Calculations on a Cu atom occupying a Si lattice site in NiSi [Pnma] with GGA-PBEsol (remark: not checked against measurements) yield a relative formation energy of Cu (most stable site = 0) under extreme Ni-rich conditions, at which a native defect forms at no energy cost of 0.00 eV, a relative formation energy of Cu (most stable site = 0) under extreme Si-rich conditions, at which a native defect forms at no energy cost of 2.58 eV and a relative formation energy of Cu (most stable site = 0) at chemical potentials midway between the two limits of 0.51 eV.
With GGA-PBEsol, we obtain for a Cu atom occupying an Al lattice site in Al₃Nb [I4/mmm] (Al on 4d in the ideal crystal, tetragonal D0_22 polymorph) (remark: not checked against measurements) a relative formation energy of Cu (most stable site = 0) under extreme Al-rich conditions, at which a native defect forms at no energy cost of 1.12 eV, a relative formation energy of Cu (most stable site = 0) under extreme Nb-rich conditions, at which a native defect forms at no energy cost of 0.00 eV and a relative formation energy of Cu (most stable site = 0) at chemical potentials midway between the two limits of 0.00 eV.